Simulation summary

Within harmonic transition-state theory on rev-vdW-DF2, the bimolecular surface reaction of RuCl2(CO)3 and AlH2 adsorbates to RuCl(CO)3 and AlH2Cl adsorbates on the (0001) face of ruthenium (remark: this method missed its lab check on barriers; the barrier may be too low, as DFT didn't follow the whole path) is found to have a common logarithm of the rate constant of the forward reaction in s⁻¹ per site, at 200 °C and unit coverages of 10.0, a common logarithm of the rate constant of the forward reaction in s⁻¹ per site, at 300 °C and unit coverages of 10.4, a common logarithm of the rate constant of the forward reaction in s⁻¹ per site, at 400 °C and unit coverages of 10.7 and a log₁₀(k_−1/s⁻¹), reverse step, per site with θ = 1 for each reacting adsorbate, T = 300 °C of 1.2.

the reaction C2* → 2 C* on Mo(111) was studied in harmonic transition-state theory on r2SCAN+rVV10//rev-vdW-DF2 (remark: the same calculation in rev-vdW-DF2 missed its lab check on barriers), where its log10 of the forward rate constant in s⁻¹ at 200 °C equals -9.3, its log10 of the forward rate constant in s⁻¹ at 300 °C equals -5.4, its log10 of the forward rate constant in s⁻¹ at 400 °C equals -2.7 and its log₁₀(k_−1/s⁻¹), reverse step, per site with θ = 1 for each reacting adsorbate, T = 300 °C equals 1.6.

Within harmonic transition-state theory on RPBE//rev-vdW-DF2, the elementary step *SiH2OC(CH3)(CHC(CH3)(O)) → *acac + *SiH2 over PtSi(011) (Si-terminated, cell with b < a < c) (acac: acetylacetonate) (remark: a much lower path may exist) is found to have a log10 of the forward rate constant in s⁻¹ at 200 °C of 3.7, a log10 of the forward rate constant in s⁻¹ at 300 °C of 5.6, a log10 of the forward rate constant in s⁻¹ at 400 °C of 7.0 and a log₁₀(k_−1/s⁻¹), reverse step, per site with θ = 1 for each reacting adsorbate, T = 300 °C of 4.7.

Within harmonic transition-state theory on RPBE//rev-vdW-DF2, the reaction Ir(CH2CHCHCH2)(Cp)* → Ir(CH2CHCCH2)(Cp)* + H* on Ir(111) (remark: the reactant is unbound in this method, so this means little) is found to have a log10 of the forward rate constant in s⁻¹ at 200 °C of 10.4, a log10 of the forward rate constant in s⁻¹ at 300 °C of 11.0 and a log10 of the forward rate constant in s⁻¹ at 400 °C of 11.4.